Simulation summary

* Ge(100)-(2×1), with one H on each dimer atom, surface Ge atom (bonded to H and 2 Ge, and to F of the adsorbate; 0.1 Å above the adsorbate-free surface's top heavy atom; one of 2 alike) beside reacted XeF2 (split into Xe (with no bond to the surface) and 2 × F (on Ge)), coverage 0.78 per nm²: r2SCAN+rVV10 (remark: other products may be lower) r(Ge-H) 1.52 angstrom, Ge-Ge bond distance 2.44 angstrom, interatomic distance of the Ge-F bond (substrate to adsorbate) 1.80 angstrom